Computed values

CdGa₄Sb₄S (#160), calculated at 600 K by r2SCAN+rVV10 -> frequency at which the normalised accumulated lattice thermal conductivity for 100 nm crystallites reaches 50% 55 1/cm, frequency at which the normalised accumulated lattice thermal conductivity for 100 nm crystallites reaches 90% 105 1/cm
cinnabar (mercuric sulfide) by r2SCAN+rVV10 -> mean on-site force constant Φii of Hg 119 N/m, mean on-site force constant Φii of S 125 N/m
LaBiS₃ (#11) by r2SCAN+rVV10 -> mean on-site force constant Φii of La 113 N/m, mean on-site force constant Φii of Bi 97 N/m, mean on-site force constant Φii of S 84 N/m
BaPd(SO₄)₂ (#12) by r2SCAN -> formation energy relative to the convex hull 25 meV/atom, cohesion energy 4.63 eV/atom, ρ 3.84 g/cc